Computed values

crystal	measured	method	remark	electron Schottky barrier [eV]	hole Schottky barrier [eV]
RuAl/4H-SiC (0001)	-	r2SCAN with HSE06 band edges	this method failed its lab check	1.64	1.49
Er3Si5/AlGaN2 (0001)	-	r2SCAN with HSE06 band edges	this method failed its lab check; 4f levels left out	1.29	2.89
VSi2 on Si(001), with segregated Ga	-	r2SCAN with HSE06 band edges	this method failed its lab check	0.62	0.50
VB2/β-Ga2O3 (100)	-	r2SCAN with HSE06 band edges	this method failed its lab check	0.19	4.00
single-layer ZrS2 supported on RuAl (110)	-	r2SCAN+rVV10 with HSE06 band edges	the sheet didn't stay whole; this method failed a lab check: a barrier's change between two contacts, against spectra	0.595	1.391
Al/6H-SiC (0001)	Al on SiC (6H): Schottky barrier for electrons 0.96 eV (300 K, n-type, C face, C-V), Schottky barrier for holes 1.36 eV (p-type, photoresponse)	r2SCAN with HSE06 band edges	this method failed its lab check	1.30	1.61
Ti2In5/AlAs (001)	-	r2SCAN with HSE06 band edges	this method failed its lab check	0.71	1.28
Dy/AlAs (001)	-	r2SCAN with HSE06 band edges	this method failed a lab check: a barrier's change between two contacts on one III–V crystal; this method failed a lab check: a barrier's change between two nitrides or other such compounds on Si or Ge; 4f levels left out	0.34	1.65